Calculations on CrAl<sub>24</sub>Ga<sub>7</sub>N<sub>32</sub> in Cm, monoclinic with r²SCAN yield an E<sub>f</sub> of -1.4 eV/atom. Calculations on Y<sub>7</sub>Lu<sub>8</sub>SbO<sub>24</sub> in P-3m1, trigonal with r2SCAN0 yield an E<sub>f</sub> of -3.6 eV/atom. With r²SCAN, we obtain for Cu<sub>3</sub>KTe<sub>2</sub> in C2/m, monoclinic an E<sub>f</sub> of -0.4 eV/atom. With r²SCAN, we obtain for Sr<sub>2</sub>RaO<sub>3</sub> in P-3m1, trigonal an E<sub>f</sub> of -2.8 eV/atom. Calculations on half-Heusler LiGaSn in F-43m with r²SCAN yield an E<sub>f</sub> of -0.3 eV/atom. Calculations on SnSm2I2 in R-3m with r2SCAN+rVV10 yield an E<sub>f</sub> of -1.3 eV/atom. With r2SCAN+U, we obtain for columbite Nb<sub>2</sub>NiO<sub>6</sub> an E<sub>f</sub> of -2.6 eV/atom. With r²SCAN, we obtain for Ti<sub>2</sub>NaCl<sub>6</sub> in P-31m, trigonal an E<sub>f</sub> of -2.0 eV/atom. With r2SCAN+rVV10, we obtain for Rb<sub>3</sub>Br<sub>2</sub>Cl in P4/mmm, tetragonal an E<sub>f</sub> of -2.1 eV/atom. With r2SCAN+D4, we obtain for Zn<sub>7</sub>HgP<sub>8</sub>Se<sub>8</sub>S<sub>16</sub> in C2, monoclinic an E<sub>f</sub> of -0.4 eV/atom. With r²SCAN, we obtain for Ti3Zn in P63/mmc (no spin) an E<sub>f</sub> of -0.1 eV/atom. Calculations on ordered Mg<sub>0.5</sub>Hg<sub>0.5</sub>S in P-4m2, tetragonal with HSE yield an E<sub>f</sub> of -0.9 eV/atom. With r²SCAN, we obtain for Hf<sub>2</sub>SiC in P6<sub>3</sub>/mmc, hexagonal (spin polarization neglected) an E<sub>f</sub> of -0.8 eV/atom. With rev-vdW-DF2, we obtain for InSrP in P4/nmm, tetragonal an E<sub>f</sub> of -0.8 eV/atom. With r2SCAN+rVV10, we obtain for Pb<sub>3</sub>GeTe<sub>4</sub> in P4/mmm, tetragonal an E<sub>f</sub> of -0.3 eV/atom. Calculations on Sc5O7 in C2/m with r2SCAN+rVV10 yield an E<sub>f</sub> of -3.8 eV/atom. Calculations on Ga<sub>2</sub>Sc<sub>5</sub>O<sub>2</sub> in Imma, orthorhombic with r²SCAN yield an E<sub>f</sub> of -1.7 eV/atom. Calculations on NaKTeO3 in P-3 with r²SCAN yield an E<sub>f</sub> of -1.6 eV/atom. Calculations on Y<sub>4</sub>Ge<sub>5</sub>Si<sub>2</sub> in C222<sub>1</sub>, orthorhombic with r²SCAN yield an E<sub>f</sub> of -0.7 eV/atom. Calculations on AgBe15Ge16P32 in P-4 with r²SCAN yield an E<sub>f</sub> of -0.3 eV/atom. With r²SCAN, we obtain for Eu<sub>2</sub>SiS<sub>4</sub> in P2<sub>1</sub>/m, monoclinic an E<sub>f</sub> of -1.8 eV/atom. With r2SCAN+rVV10, we obtain for Rh<sub>2</sub>CaO<sub>4</sub> in Pnma, orthorhombic an E<sub>f</sub> of -1.7 eV/atom. With r2SCAN+rVV10, we obtain for AgLiSiF6 in P-31c an E<sub>f</sub> of -2.9 eV/atom. With HSE, we obtain for BiBa<sub>6</sub>P<sub>3</sub> in P2<sub>1</sub>/m, monoclinic an E<sub>f</sub> of -1.1 eV/atom.